Computed values

Va(O)-Si(Hf) in HfO2 (space group Pca2_1) (charge state -1, total spin 1/2, O site with CN = 3 (avg. O–Hf 2.10 Å), point group ≈ C1) was studied in r²SCAN on HSE06 geometries (remark: the electron may be partly the host's own), where its net spin on all the Hf atoms equals 0.20 electrons, its net spin on all the O atoms equals 0.31 electrons and its net spin on all the Si atoms equals 0.49 electrons.

Within DD-PBE0 on HSE06 geometries, the point defect Sc(Hf) in zircon-type HfSiO4 (charge state +1, total spin 1, approximate point group C1) (remark: a lower, rearranged state exists) is found to have a net spin on all the Hf atoms of -0.03 electrons, a net spin on all the O atoms of 2.06 electrons, a net spin on all the Sc atoms of -0.01 electrons and a net spin on all the Si atoms of -0.03 electrons.